- H3SI (R3m, No. 160): r2SCAN+rVV10 heat of formation -0.1 eV/atom
- Mo2Pt9Zn (P4/mmm, No. 123): r²SCAN heat of formation -0.3 eV/atom